Simulation summary

compound, symmetry, method, states at the Fermi level per eV per atom of its element (Au 5d), states at the Fermi level per eV per atom of its element (Zn 3d)
monoclinic Mg5Au4Zn2, "C2/m, no. 12", DFT (r2SCAN), 0.039, 0.004